First-principles data

[PBEsol] LaGdY₂Bi₂ in C2/m: D(E) averaged from about 0.4 eV below to about 0.4 eV above E_F = 1.037 states/eV per atom, spin polarization around the Fermi energy = -13.03 %, maximum zone-centre vibrational frequency of the computational cell = 142.1 cm^-1, highest spin moment of any atom = 7.233 μ_B, enthalpy of mixing ΔH_mix from the I4/mmm end members LaYBi and GdYBi = 14.31 meV per atom
[LDA+SOC] Mn₃CoSn₈ in P422: D(E) averaged from about 0.4 eV below to about 0.4 eV above E_F = 0.818 states/eV per atom, highest spin moment of any atom = 3.137 μ_B, largest absolute orbital contribution to an atom's magnetic moment = 0.045 μ_B
[LDA] ordered Y₃MgAl₀.₅In₁.₅ in I4mm: D(E) averaged from about 0.4 eV below to about 0.4 eV above E_F = 0.721 states/eV per atom
[optB88-vdW] Pt₃Ag in Cmmm: D(E) averaged from about 0.4 eV below to about 0.4 eV above E_F = 0.909 states/eV per atom
[LDA] cubic ZrP: D(E) averaged from about 0.4 eV below to about 0.4 eV above E_F = 0.426 states/eV per atom
[r²SCAN+SOC] Au₃Sn₆Bi₂Sb in C2/m: D(E) averaged from about 0.4 eV below to about 0.4 eV above E_F = 0.444 states/eV per atom
[SOGGA] Na₂Pd₃ in C2/m: D(E) averaged from about 0.4 eV below to about 0.4 eV above E_F = 0.764 states/eV per atom
[HSE06] NiPt2Au9 in C2/m: D(E) averaged from about 0.4 eV below to about 0.4 eV above E_F = 0.352 states/eV per atom, enthalpy of mixing ΔH_mix from the R3̄m end members PtAu₃ and NiAu₃ = 2.948 meV per atom
[PBEsol] ordered Hf₀.₅Zr₁.₅In in P3̄m1: D(E) averaged from about 0.4 eV below to about 0.4 eV above E_F = 1.020 states/eV per atom, G_H = 51.06 GPa, E_VRH = 132.7 GPa, maximum zone-centre vibrational frequency of the computational cell = 208.4 cm^-1, enthalpy of mixing ΔH_mix from the P63/mmc end members Zr₂In and Hf₂In = -0.018 meV per atom, Poisson's ratio (Hill) = 0.299
[PBEsol] Ba3Sr5Pb16 in Pm, on the lattice of Ba3Sr5Sn16: D(E) averaged from about 0.4 eV below to about 0.4 eV above E_F = 0.485 states/eV per atom
[HSEsol] MoPt₃Zn₂ in P4/mmm: D(E) averaged from about 0.4 eV below to about 0.4 eV above E_F = 0.338 states/eV per atom
[HSE06] Co2NiAl3 in P4/mmm: D(E) averaged from about 0.4 eV below to about 0.4 eV above E_F = 0.251 states/eV per atom
[PBEsol] RuNiP in F-43m: D(E) averaged from about 0.4 eV below to about 0.4 eV above E_F = 0.528 states/eV per atom, maximum zone-centre vibrational frequency of the computational cell = 428.5 cm^-1
[r²SCAN+D3(BJ)] ordered Hf₀.₇₅Zr₀.₂₅Se₁.₅Te₀.₅ in P2/m: D(E) averaged from about 0.4 eV below to about 0.4 eV above E_F = 0.144 states/eV per atom
[r²SCAN] C4Nb7Mo in P3m1: D(E) averaged from about 0.4 eV below to about 0.4 eV above E_F = 0.415 states/eV per atom, maximum zone-centre vibrational frequency of the computational cell = 642.0 cm^-1, enthalpy of mixing ΔH_mix from the P3̄m1 end members CMo₂ and CNb₂ = -6.269 meV per atom
[PBEsol] TaCu3 in P4/mmm, on the lattice of FeCu3: D(E) averaged from about 0.4 eV below to about 0.4 eV above E_F = 1.293 states/eV per atom, maximum zone-centre vibrational frequency of the computational cell = 263.7 cm^-1
[PBEsol] ordered Ga₂.₅Al₀.₅NSb₂ in P3m1: D(E) averaged from about 0.4 eV below to about 0.4 eV above E_F = 0.162 states/eV per atom
[HSE06+D3(BJ)] HfZrTiTe₆ in R3: D(E) averaged from about 0.4 eV below to about 0.4 eV above E_F = 0.264 states/eV per atom
[MN15-L] CdPbGeO4 in Pmc21, +1.6% biaxial strain in the (100) plane: D(E) averaged from about 0.4 eV below to about 0.4 eV above E_F = 0.098 states/eV per atom
[r²SCAN] Ru in Cmcm: D(E) averaged from about 0.4 eV below to about 0.4 eV above E_F = 0.788 states/eV per atom
[SCAN] ordered TaAl₀.₇₅Ga₀.₂₅B in Cm: D(E) averaged from about 0.4 eV below to about 0.4 eV above E_F = 0.337 states/eV per atom
[PBEsol] ordered Sr₀.₅Ca₀.₅RuSi in P4mm: D(E) averaged from about 0.4 eV below to about 0.4 eV above E_F = 0.447 states/eV per atom, maximum zone-centre vibrational frequency of the computational cell = 388.2 cm^-1
[r²SCAN] GdCoSi3 in Fmm2: D(E) averaged from about 0.4 eV below to about 0.4 eV above E_F = 0.296 states/eV per atom, spin polarization around the Fermi energy = 1.90 %, highest spin moment of any atom = 7.048 μ_B
[LDA] ordered TaTe₁.₂₅Se₀.₇₅ in Cm: D(E) averaged from about 0.4 eV below to about 0.4 eV above E_F = 0.544 states/eV per atom